| formula | symmetry | system | theory | remark | result |
|---|---|---|---|---|---|
| orthorhombic RuSrO3 | Cmcm, no. 63 | at a pressure of 10 GPa | LDA | doubtful: the k-mesh, or the interpolation on it, may be too coarse | density of states at the Fermi level 0.406 states/eV per atom |
| orthorhombic Ga7Zn2Eu5 | Cmcm, no. 63 | - | PBE+U | - | lattice parameter along the a axis 4.644 Å; lattice parameter b 11.02 Å; c-axis lattice parameter 26.35 Å |
| Na2CoNiO4 | P-3m1 | - | PBE | - | net magnetic moment μ 0.13 μ_B/atom |
| Sb4Se3Te3 | - | sheet, isotropic in-plane strain of +1.5% | HSE06@PBE | - | computed Eg 0.53 eV |